DFT results

We ran r2SCAN on GaNbO12P2S [Cc] and found that its field gradient Vzz (Ga) is 7.63 ×10²¹ V/m², its field gradient's asymmetry (Ga) is 0.05, its quadrupole coupling size (Ga) is 31.5 MHz, its highest NQR line (Ga) is 15.8 MHz, its field gradient Vzz (Nb) is -6.29 ×10²¹ V/m² and its field gradient's asymmetry (Nb) is 0.69.
When AgCu(SO4)2 [R-3] is calculated with r²SCAN+U, the field gradient Vzz (S) is -2.04 ×10²¹ V/m², the field gradient's asymmetry (S) is 0.00, the quadrupole coupling size (S) is 3.43 MHz and the highest NQR line (S) is 1.71 MHz.
When Y6Ru5Cu [Immm] is calculated with r2SCAN, the field gradient Vzz (Cu) is 1.04 ×10²¹ V/m², the field gradient's asymmetry (Cu) is 0.14, the quadrupole coupling size (Cu) is 5.55 MHz and the highest NQR line (Cu) is 2.78 MHz.
When Bi2CaLi4 [R-3m] is calculated with r2SCAN, the field gradient Vzz (Ca) is -0.48 ×10²¹ V/m², the field gradient's asymmetry (Ca) is 0.00, the quadrupole coupling size (Ca) is 0.470 MHz, the highest NQR line (Ca) is 0.101 MHz, the field gradient Vzz (Bi) is 7.22 ×10²¹ V/m² and the field gradient's asymmetry (Bi) is 0.00.
When As2S2Se [R-3m] is calculated with r²SCAN+rVV10, the field gradient Vzz (As) is -0.043 ×10²¹ V/m², the field gradient's asymmetry (As) is 0.00, the quadrupole coupling size (As) is 0.322 MHz, the highest NQR line (As) is 0.161 MHz, the field gradient Vzz (Se) is 13.2 ×10²¹ V/m² and the field gradient's asymmetry (Se) is 0.00.
We ran r²SCAN+rVV10 on Y6MnAs2 [P-62m] and found that its field gradient Vzz (Mn) is 0.61 ×10²¹ V/m², its field gradient's asymmetry (Mn) is 0.00, its quadrupole coupling size (Mn) is 4.86 MHz, its highest NQR line (Mn) is 1.46 MHz, its field gradient Vzz (As) is 1.77 ×10²¹ V/m² and its field gradient's asymmetry (As) is 0.00.
When HI2Sr [C2/m] is calculated with r²SCAN+rVV10, the field gradient Vzz (Sr) is 2.15 ×10²¹ V/m², the field gradient's asymmetry (Sr) is 0.16, the quadrupole coupling size (Sr) is 15.9 MHz, the highest NQR line (Sr) is 2.64 MHz, the field gradient Vzz (H) is 3.07 ×10²¹ V/m² and the field gradient's asymmetry (H) is 0.05.
We ran r2SCAN on Ag2HfAs2O6 [C2/m] and found that its field gradient Vzz (As) is -17.6 ×10²¹ V/m², its field gradient's asymmetry (As) is 0.16, its quadrupole coupling size (As) is 133 MHz and its highest NQR line (As) is 66.6 MHz.
We ran r2SCAN on Hf4AlN2 [Cmcm] and found that its field gradient Vzz (Al) is 1.35 ×10²¹ V/m², its field gradient's asymmetry (Al) is 0.27, its quadrupole coupling size (Al) is 4.78 MHz, its highest NQR line (Al) is 1.41 MHz, its field gradient Vzz (N) is -1.30 ×10²¹ V/m² and its field gradient's asymmetry (N) is 0.78.
When AlNbTa14 [Cmmm] is calculated with r2SCAN, the field gradient Vzz (Nb) is 7.24 ×10²¹ V/m², the field gradient's asymmetry (Nb) is 0.26, the quadrupole coupling size (Nb) is 56.0 MHz, the highest NQR line (Nb) is 9.28 MHz, the field gradient Vzz (Al) is 0.23 ×10²¹ V/m² and the field gradient's asymmetry (Al) is 0.24.
When Na4PbSi2Se6 [C2] is calculated with r²SCAN+rVV10, the field gradient Vzz (Pb) is -1.33 ×10²¹ V/m², the field gradient's asymmetry (Pb) is 0.75, the field gradient Vzz (Si) is -3.20 ×10²¹ V/m² and the field gradient's asymmetry (Si) is 0.10.
When Mg5Ga6 [P63/mcm] is calculated with r2SCAN, the field gradient Vzz (Ga) is 4.96 ×10²¹ V/m², the field gradient's asymmetry (Ga) is 0.87, the quadrupole coupling size (Ga) is 20.5 MHz and the highest NQR line (Ga) is 11.5 MHz.
We ran r2SCAN on Pd2Se [C2/c] and found that its field gradient Vzz (Se) is -4.92 ×10²¹ V/m² and its field gradient's asymmetry (Se) is 0.06.
We ran r2SCAN on InMg3Sn2 [Cmmm] and found that its field gradient Vzz (In) is -4.49 ×10²¹ V/m², its field gradient's asymmetry (In) is 0.02, its quadrupole coupling size (In) is 83.9 MHz, its highest NQR line (In) is 14.0 MHz, its field gradient Vzz (Sn) is -11.1 ×10²¹ V/m² and its field gradient's asymmetry (Sn) is 0.02.
When Cl6PtZn [C2] is calculated with r²SCAN+rVV10, the field gradient Vzz (Zn) is 1.09 ×10²¹ V/m², the field gradient's asymmetry (Zn) is 0.35, the quadrupole coupling size (Zn) is 3.20 MHz and the highest NQR line (Zn) is 0.940 MHz.
We ran r2SCAN on La2MgO12Sr2Ti3 [P21/c] and found that its field gradient Vzz (Sr) is -2.37 ×10²¹ V/m², its field gradient's asymmetry (Sr) is 0.76, its quadrupole coupling size (Sr) is 17.5 MHz, its highest NQR line (Sr) is 2.77 MHz, its field gradient Vzz (La) is 11.5 ×10²¹ V/m² and its field gradient's asymmetry (La) is 0.82.